{"formula": "MnFeAs", "sg": "P-62m", "case": "-1.5% biaxial strain in the (10-10) plane", "xc": "DFT-PBE", "remark": "doubtful", "density of states within about 0.2 eV of the Fermi energy [states/eV per atom]": 0.415, "spin polarisation near the Fermi level [%]": -32.50}
{"formula": "TiAs", "sg": "Fm-3m", "case": "-3% biaxial strain in the (001) plane", "xc": "optB88-vdW", "lowest ω_opt(Γ) (< 0 if imaginary) [1/cm]": 233.1}
{"formula": "ordered W0.5Mo0.5Co3", "sg": "P-6m2", "case": "+1.8% shear strain between [1-100] and [0001]", "xc": "EAM (force field)", "strain energy E_s [meV per atom]": 0.223, "τ_shear [GPa]": 0.369}
{"formula": "TiTa5Ru6", "sg": "P2/m", "xc": "MACE-MPA-0 (machine-learned potential)", "lowest ω_opt(Γ) (< 0 if imaginary) [1/cm]": -72.50}
{"formula": "Ga4TeSe2S", "sg": "P3m1", "xc": "DFT (r2SCAN)", "calculated min. direct gap [eV]": 1.015}
{"formula": "hcp Ti", "xc": "revTPSS", "density of states within about 0.2 eV of the Fermi energy [states/eV per atom]": 1.021, "average electron speed at the Fermi level [10⁵ m/s]": 2.860}
{"formula": "Be3HgO4", "sg": "I-42m", "xc": "DFT-PBE", "C33 [GPa]": 209.2, "C44 [GPa]": 89.45, "VRH Poisson's ratio": 0.301, "polycrystalline P-wave velocity [km/s]": 6.342, "v_t (polycrystal) [km/s]": 3.385, "elastic-constant Debye temperature T_D [K]": 537.1}
{"formula": "ordered Ta0.5Nb0.5C", "sg": "P4/mmm", "xc": "PET-OMat-S (machine-learned potential)", "Hill shear modulus [GPa]": 166.8, "Young's modulus (Voigt–Reuss–Hill average) [GPa]": 422.1, "C11 [GPa]": 511.3, "C12 [GPa]": 247.2, "C13 [GPa]": 141.9, "C33 [GPa]": 617.6}